DFT results

When a (001)-oriented slab of NiFe (about 9 Å thick ({10-10} on the underlying hexagonal axes), with Ru for the outermost Fe) is calculated with PBEsol, the net magnetization is 1.2 Bohr magnetons per atom.
We ran PET-OMAD-S (machine-learned potential) on a (110)-oriented BaSrCa8 surface (P4/m) (12.4 Å film) and found that its surface energy per unit area is 0.5 J/m².
When Si2GeO6 (C222) is calculated with PBEsol, the mass per unit volume is 2.836 g/cm^3, the average nearest-neighbor distance is 1.629 Å, the unit-cell edge length a is 5.140 Å, the lattice constant b is 9.043 Å, the c-axis lattice parameter is 5.664 Å and the average distance from Si to its 4 nearest neighbors is 1.616 Å.
We ran r2SCAN on Cs2AgInBr3Cl3 (Fmm2) and found that its calculated band gap is 0.9 eV.
We ran WC on a (110)-oriented zincblende SiGe surface (F-43m) (7.9 Å film, hydrogen-capped) and found that its calculated band gap is 1.1 eV. When Si0.5Ge0.5 (alloy, amorphous) is measured, the optical gap is 1.43 eV (film, hydrogenated a-Si,Ge:H, about 50 at.% Ge, magnetron sputtered, Tauc plot).
We ran PBEsol on the (010) surface of PtNiGeSi (Pmc21) (17.7 Å film) and found that its density of states N(E) averaged over approximately EF ± 0.2 eV is 0.399 states/eV per atom.
We ran PBEsol on W substituting for Ti in Zr3Ti2Si3 (P63/mcm) (1 in 8) and found that its ΔE_sub is 0.6 eV.
We ran HSE03 on the (100) surface of Ga2PSb (Pmn21) (8.3 Å film) and found that its calculated smallest valence-to-conduction band gap at the same k-point is 2.036 eV.
We ran PBE on the (110) surface of AlFe (Pm-3m) (8.0 Å film) (remark: doubtful: it includes the strain energy of another functional's geometry) and found that its surface energy per unit area is 1.9 J/m².
When a neutral silicon vacancy (site 3 of 5) in SnSi5C6 (P3m1) (48-atom cell, from the pure elements) is calculated with PBE (remark: doubtful: it includes the strain energy of another functional's geometry), the E_form is 6.8 eV.
We ran PBE on a (100)-oriented BaZnAsF surface (P4/nmm) (6.3 Å film) and found that its electron affinity is 2.8 eV.
When a (010)-oriented GeSi2N4 surface (P21/m) (4.4 Å film) is calculated with HSE06, the E_vac − E_VBM is 6.7 eV.
We ran PBE+D3(BJ) on Hf2SSe2Te (P3m1) (under +1.2% of biaxial strain in the (0001) plane (on the ordered crystal's own axes)) and found that its density of states N(E) averaged over approximately EF ± 0.4 eV is 0.169 states/eV per atom.
We ran PBEsol on a (001)-oriented MnP-type IrSi surface (9.4 Å film) and found that its density of states N(E) averaged over approximately EF ± 0.2 eV is 0.517 states/eV per atom.
We ran PBEsol on delta-TiH2 (Fm-3m) (remark: doubtful: the average over energy may be far from the value at the Fermi level itself, and can even change the other way) and found that its density of states N(E) averaged over approximately EF ± 0.4 eV is 0.471 states/eV per atom.
We ran AM05 on a (11-20)-oriented 2H-AlP surface (9.6 Å film) and found that its electron affinity is 3.8 eV.
We ran PBE+D3(BJ) on a 2D form of CuSnO2 (P4mm) (3 layers) and found that its electron work function is 5.1 eV.
When a (001)-oriented GaAl2As3 surface (Immm) (16.8 Å film) is calculated with PBEsol, the electron work function is 4.7 eV.
We ran PBE on a (110)-oriented CsRbSnBr6 surface (F-43m) (3.9 Å film) and found that its electron affinity is 4.5 eV.
We ran LDA on AgSbBr4 (P2/m) (remark: doubtful: it includes the strain energy of another functional's geometry) and found that its ΔHf is -0.7 eV atom⁻¹.
When the (11-20) surface of NiCo2Si6 (P-3m1) (7.5 Å film) is calculated with r2SCAN, the electron work function is 5.1 eV.
We ran PET-OMat-S (machine-learned potential) on SrCu4As2 (R-3m) and found that its ΔHf is -0.3 eV atom⁻¹.
When a (100)-oriented BaCoNiAs2 surface (I-4m2) (6.1 Å film) is calculated with PBE, the surface energy per unit area is 0.8 J/m².
We ran RPBE on FeB-type TiSi (Pnma) and found that its density of states N(E) averaged over approximately EF ± 0.2 eV is 0.294 states/eV per atom.
When orthorhombic tridymite (SiO2) (C2221) is calculated with LDA, the calculated band gap is 5.8 eV. As measured, SiO2 (amorphous, fused silica) has a band gap of 9.0 eV (298 K).
When O substituting for N (site 2 of 4) in Ge3N4 (P31c) (1 in 16) is calculated with PBE, the unit-cell edge length a is 8.407 Å, the c-axis lattice parameter is 6.029 Å, the ⟨d⟩ from the doped site to its 3 NNs is 1.950 Å and the per-atom volume change ΔV/V0 is 1.941 %.
We ran PBE on Fe3Co2Pt (P2/m) and found that its ΔHf is -0.1 eV atom⁻¹.
When the (11-20) surface of InAlSbAs (P3m1) (10.9 Å film) is calculated with PBE, the average nearest-neighbor distance is 2.568 Å, the slab thickness between the outermost nuclei is 9.289 Å and the min. internuclear distance is 2.427 Å.
We ran PET-MAD-S 1.6+D3(BJ) (machine-learned potential) on 3R-MoSSe (R3m) and found that its ΔHf is -0.9 eV atom⁻¹.
We ran PET-MAD-S 1.6 (machine-learned potential) on the (001) surface of SrCrO4 (P21/c) (3.4 Å film) and found that its surface energy per unit area is 0.4 J/m².
We ran PET-OMat-S (machine-learned potential) on MnZn3S4 (Pm-3m) and found that its Voigt–Reuss–Hill shear modulus is 39.65 GPa, its Young's modulus E in the Hill approximation is 102.4 GPa, its maximum zone-centre vibrational frequency of the computational cell is 259.4 cm⁻¹, its formation energy referenced to the Fm-3m phases of MnS and ZnS is -10.18 meV per atom, its Poisson's ratio (Voigt–Reuss–Hill average) is 0.291 and its vL (polycrystal) is 5.351 km s⁻¹.
When a neutral oxygen interstitial in MoWO6 (P4mm) (32-atom cell) is calculated with PBE (remark: doubtful), the maximum spin magnetic moment on a single atom is 1.710 μB.